DFT results

- Ru₃Mn (space group Pmmn), (001) plane strained biaxially by -1.2%: PET-OMat-S (machine-learned potential) strain energy per atom 6.741 meV per atom, ⟨σ∥⟩ (tension positive) -7.082 GPa
- Pt₃VSe₆Te₂ (space group P3m1), +2% strain applied along the [112̄0] axis: r2SCAN+D3(BJ) a-axis length 3.775 angstrom, lattice parameter c 20.92 angstrom, calculated density 8.663 g/cm^3, average nearest-neighbor distance 2.558 angstrom, d_min(Te–first shell) 2.645 angstrom, longest Te–neighbour distance in the first coordination sphere 2.656 angstrom
- TiUCsTe₅ (space group Pmma): HSE06 net spin moment 0.3 μB/atom
- LuBaO₆I (space group P312): r2SCAN electron effective mass m* 0.58 m_e
- ordered KTaSe₁.₅S₀.₅ (space group P3m1): PBEsol cell volume per atom 21 A^3/atom
- ordered SnWS₁.₅Se₂.₅ (space group P3m1): HSEsol computed energy band gap 0.0 eV
- GaAuPdBa (space group R3m): r2SCAN+SOC density of states within about 0.2 eV of the Fermi energy 0.501 states/eV per atom
- GaMg (space group C2/m), uniaxially strained by +1.6% along [001], zero transverse strain: LAK density of states within about 0.2 eV of the Fermi energy 0.351 states/eV per atom, mean Fermi velocity ⟨vF⟩ 11.37 10⁵ m/s